r2SCAN run on AlSbO4 in I41md finished: bulk modulus B0 = 222 GPa
r²SCAN+rVV10 run on Rb2NaIn3Te6 in Ibam, No. 72 finished: calculated density = 5.29 g/cm3, energy relative to the most stable decomposition products = 4 meV per atom, cohesive energy per atom = 2.98 eV/atom